Crystal, Symmetry, Theory, Remark, Result
triclinic BaYF6, P-1, DFT (r2SCAN), -, m*h (∥ [101]) 7.0 m0
monoclinic Ca2RhRuO6, P2_1/c, DFT (r2SCAN), -, saturation magnetization 0.31 T
tetragonal Mg30CoVO32, P4/mmm, r2SCAN+U, -, enthalpy of formation -2.96 eV/atom
Cs2RbNp3O12, R-3m, r2SCAN shifted to the HSE06 gap, -, direct absorption onset at α = 1 μm⁻¹ 3.25 eV; calculated absorption onset relative to the band gap 0.48 eV; direct absorption onset at α = 10 μm⁻¹ 3.31 eV; optical absorption coefficient for vertical transitions at a wavelength of 589 nm 0.00 per μm; limiting efficiency of a 0.5-micrometre-thick solar cell based on the direct absorption spectrum 3.1 %
tetragonal CaFeCoGe2, I-4m2, DFT (r2SCAN), "metallic, and in good metals electrons carry most of the heat", B/G 1.46; longitudinal sound velocity 5.20 km/s; speed of sound (transverse waves) 3.11 km/s; Debye sound velocity vD 3.44 km/s; Debye temperature 400 K; minimum lattice thermal conductivity κ_min 0.97 W/(m K)
tetragonal BiHfNbO6, P4_2nm, DFT (r2SCAN), -, electric field gradient Vzz at Bi -12.8 ×10²¹ V/m²; asymmetry parameter η of the Bi EFG tensor 0.73; magnitude of CQ(Bi) 130 MHz; position of the highest-frequency peak in the bismuth NQR spectrum 20.8 MHz; electric field gradient Vzz at Hf -9.22 ×10²¹ V/m²; asymmetry parameter η of the Hf EFG tensor 0.73
tetragonal MnPd4, I4/m, DFT (r2SCAN), -, avg. Bader charge (Mn) 0.97 e; avg. Bader charge (Pd) -0.24 e
orthorhombic YVFe11, Imm2, DFT (r2SCAN), -, saturation magnetization 1.68 T; DOS spin polarization at EF -29 %
rhombohedral GaCr3VTe8, R3m, r2SCAN+rVV10, -, net spin moment 0.77 μB/atom
Cs2K3CuSb2, R-3m, hybrid DFT (HSE06), -, calculated band-gap energy 1.73 eV
monoclinic Hf2TiS6, C2/m, r2SCAN+rVV10, -, modulus of rigidity (G) 27.7 GPa; Young's modulus (Y) 67.3 GPa; Poisson's ratio 0.22; ρ 5.15 g cm⁻³; K 30.3 GPa; universal anisotropy factor AU 5.3
tetragonal Ca2BiSb2, P4/mbm, r2SCAN+rVV10, -, σ_abs/V for a small spherical nanoparticle in water at λ = 400–700 nm 16 μm²/μm³; σ_abs/V for a small spherical nanoparticle in water at λ = 700–1350 nm 9.8 μm²/μm³
TlMnGaF6, P312, r2SCAN+U, -, average manganese spin moment with its induced spin polarisation included 5 Bohr magnetons
monoclinic KS3, P2_1/c, r2SCAN+rVV10, -, atomic volume 26.6 Å^3/atom
tetragonal Li2TlInTe4, I-4, r2SCAN+rVV10 shifted to the HSE06 gap, -, calculated absorption onset relative to the band gap 0.10 eV; direct absorption onset at α = 10 μm⁻¹ 2.15 eV; optical absorption coefficient for vertical transitions at a wavelength of 589 nm 8.1 per μm; limiting efficiency of a 0.5-micrometre-thick solar cell based on the direct absorption spectrum 26.0 %
triclinic C8H22N8NiO10, P-1, r2SCAN+rVV10, -, bulk modulus 30 GPa